[r²SCAN+rVV10] RuCp2 adsorbed on GaN(0001), with OH on three in four of the top Ga atoms and H2O on the rest, molecular adsorption, coverage 0.95 nm⁻² (remark: not checked against measurements; the slab has an unscreened polarization field; the surface is metastable, as it has a lower form): binding energy to the surface (negative if bound) = -0.58 eV
[binary-encounter-Bethe (BEB) theory on Hartree-Fock orbitals with an ωB97M-V threshold] gaseous AuMe(CNMe), name: methyl(methyl isocyanide)gold (remark: not checked against measurements; Hartree-Fock's electronic state may differ from DFT's): 10 eV total electron ionisation (EI) cross-section = 0.333 Å², 12 eV total electron ionisation (EI) cross-section = 0.869 Å², 15 eV total electron ionisation (EI) cross-section = 2.51 Å², 20 eV total electron ionisation (EI) cross-section = 5.63 Å², 30 eV total electron ionisation (EI) cross-section = 10.3 Å², 50 eV total electron ionisation (EI) cross-section = 14.2 Å²
[r²SCAN+rVV10] vacuum-separated Hf₀.₅Zr₀.₅O₂ (001) slab containing 6 cation layers and constructed from the monoclinic structure (space group P21/c), alternating Hf/Zr layers, 1 substitution(s) of 2 F for one O per 27 Å² cell on each side (remark: not checked against measurements): effective coordination number in cation layer 1, counted from the surface with the higher vacuum level = 6.0, effective coordination number in cation layer 2, counted from the surface with the higher vacuum level = 6.7, effective coordination number in cation layer 3, counted from the surface with the higher vacuum level = 6.7, effective coordination number in cation layer 4, counted from the surface with the higher vacuum level = 6.7, effective coordination number in cation layer 5, counted from the surface with the higher vacuum level = 6.7, effective coordination number in cation layer 6, counted from the surface with the higher vacuum level = 5.9
[CCSD(T)//ωB97X-D3(BJ)] gas-phase dissociative ionization e⁻ + Si(vinyl)Cl3 → SiCl3⁺ + C2H3 + 2 e⁻ (remark: not checked against measurements): minimum energy thermochemically required for the reaction at 0 K = 12.16 eV